TaCo2B(010) slab in P21/c, monoclinic, top layer 2 Co, then TaB
functional: DFT (r2SCAN)
surface energy per unit area: 3.43 J/m²

YFe4Ge2 in P42/mnm, (100) surface, ending in Ge over Fe
functional: DFT (r2SCAN)
surface energy per unit area: 1.85 J/m²